First-principles data

* Mg1 O6 Sc2 Sn1, (10-10) film, about 9 Å thick (on the ordered crystal's own axes): HSE06 electron affinity 3.62 eV
* MgLa2HfO6, (11-20) film, about 11 Å thick, with S for the outermost O: PBEsol electron affinity 3.93 eV